Simulation summary

Compound & Space group & Functional & Remark & Highest optical phonon frequency at Γ [1/cm] \\
\hline
Li₂RaSiS₄ & I4̄2m & PET-MAD-S 1.6 (machine-learned potential) & without LO-TO splitting & 496 \\
intermetallic TaWCo₄ & P6₃mc & EAM (force field) & without LO-TO splitting & 413 \\
TiNbSe (titanium niobium selenide) & P4/nmm & rVV10 & without LO-TO splitting & 246 \\
intermetallic AgCu₂Al₄ & R3̄m & EAM (force field) & without LO-TO splitting & 298 \\